Formula & Space group & Method & Formation energy [eV/atom] \\
\hline
TiW$_{5}$ & P$\bar{3}$m1, trigonal & PBEsol & -0.08 \\